Simulation summary

clean Ru(0001) surface, tris(acetylacetonato)ruthenium adsorbed on a full inhibitor layer of (dimethylamino)trimethylsilane (bound by SiMe3(NMe2) → SiC5H14N* + ½ H2; 1.9 per nm²), supercell area 1.57 nm², p$_{gas}$ = 10 Pa | transition-state theory on rev-vdW-DF2//r²SCAN+rVV10 (remark: not checked against measurements; with estimated vibrations) | common logarithm of the fraction of sites occupied by the intact molecule at equilibrium at 250 °C, disregarding reactions: -8.5
a-HfO$_2$ with a surface OH coverage of 6.7 per nm², tetrakis(dimethylamido)hafnium adsorbed on a full inhibitor layer of butyl(dimethylamino)dimethylsilane (bound by SiMe2(nBu)(NMe2) + H* → SiC6H15* + C2H7N; 2.5 per nm²), less one molecule per cell,, in-plane cell area 1.19 nm² | r²SCAN+rVV10 (remark: one patch of a glass that a learned potential made) | nearest-neighbor distance from the molecule's N to surface H: 1.93 angstrom | nearest-neighbor distance from the molecule's Hf to surface O: 2.39 angstrom | precursor Hf height above the top non-hydrogen atom of the undisturbed layer: -0.1 angstrom | net QTAIM (Bader) charge of the adsorbed species: 0.04 e
a-SiO$_2$ with a surface OH coverage of 4.1 per nm², reaction O-H* + Ru(EtCp)2 → O-Ru(EtCp)* + EtCpH (Ru(EtCp)2 = bis(ethylcyclopentadienyl)ruthenium) at a full inhibitor layer of (dimethylamino)dimethyl(3,3,3-trifluoropropyl)silane (bound by SiMe2(C2H4CF3)(NMe2) + H* → SiC5H10F3* + C2H7N; 2.1 per nm²), in-plane cell area 1.45 nm² | r²SCAN+rVV10 (remark: not checked against measurements; one patch of a glass that a learned potential made; the slab has a lower form) | reaction energy before product desorption, relative to the separated reactants: 1.27 eV
bare Cu(111), reaction HfCp(NMe2)3 → C11H22HfN3* + H* (by C-H scission; HfCp(NMe2)3 = (cyclopentadienyl)tris(dimethylamido)hafnium) at a full inhibitor layer of (dimethylamino)dimethyl(octyl)silane (bound by SiMe2(nOct)(NMe2) → SiC12H28N* + ½ H2; 1.3 per nm²), 1.48 nm² cell, gas at 10 Pa | transition-state theory on optB88-vdW//r²SCAN+rVV10 (remark: not checked against measurements; a product has no bond to the surface, and might desorb; the inhibitors move aside, over an unknown barrier; with estimated vibrations) | log10 of the rate constant of the reverse reaction in s⁻¹ at 250 °C: 9.9
TiN (100), bare, Mo(CO)6 adsorbed on a full inhibitor layer of butanal (bound by butanal → C4H7O* + ½ H2; 5.6 per nm²), less one molecule per cell,, in-plane cell area 1.78 nm² | transition-state theory on optB88-vdW//r²SCAN+rVV10 (remark: not checked against measurements; with estimated vibrations) | Arrhenius desorption activation energy of the intact molecule at 250 °C: 0.55 eV | common logarithm of k$_{des}$ in s⁻¹ for the molecularly adsorbed species leaving intact at 150 °C: 9.8 | common logarithm of k$_{des}$ in s⁻¹ for the molecularly adsorbed species leaving intact at 250 °C: 11.1 | common logarithm of k$_{des}$ in s⁻¹ for the molecularly adsorbed species leaving intact at 350 °C: 11.9
clean W(110) surface, reaction C5H15N2Si* → CH3* + C4H12N2Si* at a full inhibitor layer of tris(dimethylamino)(methyl)silane (bound by SiMe(NMe2)3 → SiC5H15N2* + C2H6N*; 1.3 per nm²), in-plane cell area 1.48 nm² | transition-state theory on r²SCAN+rVV10 (remark: this method missed its lab check on layers' densities and losses; a higher saddle may lie on the way; the products may lie far above their lowest places; with estimated vibrations) | log10 of the rate constant of the reverse reaction in s⁻¹ at 250 °C: 12.4